First-principles data

When RbDy(CO3)2 (space group C2/c) is calculated with r²SCAN shifted to the HSE06 gap (remark: 4f levels left out), the direct absorption edge (α = 1 μm⁻¹) is 6.97 eV, the calculated absorption threshold measured from the band-gap energy is 0.68 eV, the direct absorption edge (α = 10 μm⁻¹) is 7.66 eV, the α_direct at λ = 589 nm is 0.00 per μm and the ideal solar cell efficiency for a 0.5 μm thick absorber with direct absorption only is 0.0 %.

When KTbCu2F8 (space group I422, No. 97) is calculated with r²SCAN shifted to the HSE06 gap (remark: 4f levels left out), the direct absorption edge (α = 1 μm⁻¹) is 5.64 eV, the calculated absorption threshold measured from the band-gap energy is 0.06 eV, the direct absorption edge (α = 10 μm⁻¹) is 5.79 eV, the α_direct at λ = 589 nm is 0.00 per μm and the ideal solar cell efficiency for a 0.5 μm thick absorber with direct absorption only is 0.0 %.

We ran r²SCAN shifted to the HSE06 gap on KEr(SO4)2 (space group P21/c) (remark: 4f levels left out) and found that its direct absorption edge (α = 1 μm⁻¹) is 8.06 eV, its calculated absorption threshold measured from the band-gap energy is 0.05 eV, its direct absorption edge (α = 10 μm⁻¹) is 8.24 eV, its α_direct at λ = 589 nm is 0.00 per μm and its ideal solar cell efficiency for a 0.5 μm thick absorber with direct absorption only is 0.0 %.

When UH4C8O6 (space group P-1, No. 2) is calculated with r²SCAN+rVV10 shifted to the HSE06 gap, the direct absorption edge (α = 1 μm⁻¹) is 3.72 eV, the calculated absorption threshold measured from the band-gap energy is 0.46 eV, the direct absorption edge (α = 10 μm⁻¹) is 3.87 eV, the α_direct at λ = 589 nm is 0.00 per μm and the ideal solar cell efficiency for a 0.5 μm thick absorber with direct absorption only is 1.2 %.

We ran r²SCAN+U shifted to the HSE06 gap on MnPtTeO6 (space group P-31c) and found that its direct absorption edge (α = 1 μm⁻¹) is 3.53 eV, its calculated absorption threshold measured from the band-gap energy is 0.05 eV, its direct absorption edge (α = 10 μm⁻¹) is 3.63 eV, its α_direct at λ = 589 nm is 0.00 per μm and its ideal solar cell efficiency for a 0.5 μm thick absorber with direct absorption only is 1.1 %.

When ZnV2O4 (space group I4_1/a, No. 88) is calculated with r²SCAN+U shifted to the HSE06 gap, the direct absorption edge (α = 1 μm⁻¹) is 2.94 eV, the calculated absorption threshold measured from the band-gap energy is 0.17 eV, the direct absorption edge (α = 10 μm⁻¹) is 2.98 eV, the α_direct at λ = 589 nm is 0.00 per μm and the ideal solar cell efficiency for a 0.5 μm thick absorber with direct absorption only is 4.5 %.

When Lu2MoO6 (space group I-42m, No. 121) is calculated with r²SCAN shifted to the HSE06 gap, the direct absorption edge (α = 1 μm⁻¹) is 5.11 eV, the calculated absorption threshold measured from the band-gap energy is 0.25 eV, the direct absorption edge (α = 10 μm⁻¹) is 5.26 eV, the α_direct at λ = 589 nm is 0.00 per μm and the ideal solar cell efficiency for a 0.5 μm thick absorber with direct absorption only is 0.0 %.

We ran r²SCAN+rVV10 shifted to the HSE06 gap on Sr2CdSnCl8 (space group P2/m, No. 10) and found that its direct absorption edge (α = 1 μm⁻¹) is 4.37 eV, its calculated absorption threshold measured from the band-gap energy is 0.24 eV, its direct absorption edge (α = 10 μm⁻¹) is 4.57 eV, its α_direct at λ = 589 nm is 0.00 per μm and its ideal solar cell efficiency for a 0.5 μm thick absorber with direct absorption only is 0.0 %.